Calculations on a missing O atom in rutile TiO2 (space group P4_2/mnm, #136) (charge 0, spin 1, about C1 symmetry, nucleus: Ti with 6 O at 1.98 to 2.05 Å, 5.45 Å from the atom with the most spin) with DD-PBE0 on HSE06 geometries (remark: hardly checked against measurements for such a metal; much of the isotropic part may be the PAW potential's error; the orbital term is left out, and may be large) yield an isotropic ⁴⁷Ti hyperfine coupling a of 11.2 MHz. With r²SCAN on HSE06 geometries, we obtain for a missing Ga atom paired with a substitutional Ti impurity at the Ga site in β-Ga2O3 (charge 0, spin 1, on the Ga site with 4 O at a mean 1.84 Å and the Ga site with 4 O at a mean 1.84 Å, about C2h symmetry, nucleus: Ti with 6 O at 1.96 to 1.97 Å, part of the defect, 3.71 Å from the atom with the most spin) (remark: transition-metal guests' couplings missed their lab check; in a test radical the isotropic part was over 25% off the all-electron value) an isotropic ⁴⁷Ti hyperfine coupling a of 0.10 MHz and an axial ⁴⁷Ti hyperfine coupling b (A∥ = a + 2b) of -0.09 MHz. Calculations on a substitutional Ti impurity at the Si site in beta-Si3N4 (charge -2, spin 1, about Cs symmetry, nucleus: Ti with 5 N at 1.96 to 2.67 Å, part of the defect and with the most spin) with PBEsol on HSE06 geometries (remark: transition-metal guests' couplings missed their lab check; much of the isotropic part may be the PAW potential's error; the orbital term is left out, and may be large) yield an isotropic ⁴⁷Ti hyperfine coupling a of 21.0 MHz. With r²SCAN on HSE06 geometries, we obtain for a substitutional Ti impurity at the Hf site in HfZrO4 (space group Pc, #7) (polar orthorhombic phase, Hf and Zr in alternate (001) planes, charge +1, spin 1/2, about C1 symmetry, nucleus: Ti with 7 O at 1.89 to 2.30 Å, part of the defect, 2.14 Å from the atom with the most spin) (remark: transition-metal guests' couplings missed their lab check; a lower, rearranged state exists; much of the isotropic part may be the PAW potential's error; the orbital term is left out, and may be large; in a test radical the isotropic part was over 25% off the all-electron value) an isotropic ⁴⁷Ti hyperfine coupling a of 5.38 MHz. Calculations on Ti in an interstitial position in monoclinic HfO2 (space group P2_1/c, #14) (charge +1, spin 1/2, about Ci symmetry, nucleus: Ti with 6 O at 2.02 to 2.52 Å and 2 Hf at 2.51 Å, part of the defect and with the most spin) with PBEsol on HSE06 geometries (remark: transition-metal guests' couplings missed their lab check; much of the isotropic part may be the PAW potential's error; the orbital term is left out, and may be large) yield an isotropic ⁴⁷Ti hyperfine coupling a of -2.34 MHz. Calculations on interstitial Ti in 4H-SiC (space group P63mc) (4H polytype, charge +1, spin 3/2, about C3v symmetry, nucleus: Ti with 6 C at 2.12 to 2.34 Å and 6 Si at 2.22 to 2.47 Å, part of the defect and with the most spin) with DD-PBE0 on HSE06 geometries (remark: transition-metal guests' couplings missed their lab check; much of the isotropic part may be the PAW potential's error; the orbital term is left out, and may be large) yield an isotropic ⁴⁷Ti hyperfine coupling a of 16.4 MHz. With r²SCAN on HSE06 geometries, we obtain for Ti in an interstitial position in Si (charge +1, spin 3/2, about Td symmetry, nucleus: Ti with 10 Si at 2.47 to 2.77 Å, part of the defect and with the most spin) (remark: transition-metal guests' couplings missed their lab check; much of the isotropic part may be the PAW potential's error; the orbital term is left out, and may be large; in a test radical the isotropic part was over 25% off the all-electron value) an isotropic ⁴⁷Ti hyperfine coupling a of -2.27 MHz.